Simulation summary

DD-r2SCAN predicts that a complex of N replacing O and H in an interstitial position in m-HfO$_{2}$ (O site type: 3 × Hf at mean 2.08 Å, spin polarization 0 μB at q = +2 and 1 μB at q = +1) (remark: a lower electronic state was found; one charge is never the lowest (negative U); such values missed their lab check) has a vertical emission energy if radiative (electron capture at charge +2) of 0.52 eV. PBEsol (partly with r2SCAN force constants) + T-matrix and Boltzmann transport predicts that Zn replacing C in beta-SiC (net charge: +1, unpaired electrons: 3, free-carrier scattering omitted) (remark: the same calculation in r2SCAN missed its lab check on dopants that give free carriers; the defect's scattering is probably a little low; leaves out scattering by the defect's spin or reorientation; may not be converged in the phonon mesh; from a small supercell, whose images affect the defect strongly) has a threshold defect concentration (lowering the lattice thermal conductivity at 300 K by 10%) of 2.3e+18 cm⁻³ and a threshold defect concentration (lowering the lattice thermal conductivity at 300 K by 50%) of 5.2e+19 cm⁻³. LAK on r2SCAN geometries gives an O atom (bonded to 1 In, 1 Ga and 1 Zn; 3.32 Å from the defect) at interstitial H (charge -1; as H on metal; nearest metals In at 1.9 Å, In at 2.0 Å, In at 3.6 Å, In at 3.7 Å and In at 3.7 Å) in low-density a-InGaZnO$_{4}$ (ρ = 5.53 g/cm³) (remark: such values missed their lab check; a learned potential made the glass; usually not the lowest form at this charge) a quadrupole coupling C_Q of ¹⁷O of -5.15 MHz. PBEsol ΔSCF on r2SCAN+rVV10 geometries gives an N atom (in C9H24HfN3; bonded to 2 C and Hf; one of 3 alike) of the adsorbed product of the step Si-H* + Hf(NEtMe)4 → Si-Hf(NEtMe)3* + HNEtMe on hydrogen-passivated Si(111) surface with one H per outermost Si atom (coverage 0.87 × 10¹⁴ cm⁻²) (remark: not checked against measurements; the product may have lower forms) a core-level N 1s binding-energy shift (relative to N bonded to 2 C and Hf in gaseous Hf(NEtMe)4) of 0.19 eV. ωB97M-V//PBE0-D3(BJ) gives the gas-phase reaction CH3N(CH3)CH2CHNCH3 → HN(CH3)2 + CH3NCCH2 (remark: not checked against measurements) a reaction enthalpy at 298 K of 94.8 kJ/mol. r2SCAN+rVV10 gives a shorted MIM capacitor with a wurtzite AlN(0001) dielectric and Mo(111) electrodes (8 cation planes thick, bcc Mo strained to fit the film, abrupt single-domain model, planes counted from the interface that the polarization points away from) (remark: not checked against measurements; an electrode reconstructed) an out-of-plane polar cation-anion offset in cation plane 1 of 0.58 Å, an out-of-plane polar cation-anion offset in cation plane 2 of 0.58 Å, an out-of-plane polar cation-anion offset in cation plane 3 of 0.59 Å, an out-of-plane polar cation-anion offset in cation plane 4 of 0.59 Å, an out-of-plane polar cation-anion offset in cation plane 5 of 0.59 Å and an out-of-plane polar cation-anion offset in cation plane 6 of 0.59 Å. ωB97X-D3(BJ) predicts that gaseous ReOBr⁻ (doublet, anion of: bromooxorhenium) has a zero-point energy of 0.078 eV. DFT-LDA gives wurtzite AlN doped with B (8.33% of all cation sites), with the dopants restricted to alternating c-planes (Al$_{44}$B$_{4}$N$_{48}$ supercell, zero stress, monodomain) (remark: not checked against measurements) a piezoelectric constant e33 of 1.62 C/m², a piezoelectric constant e31 of -0.63 C/m², a piezoelectric constant e15 of -0.29 C/m² and a piezoelectric constant e31,f of a clamped film of -1.13 C/m².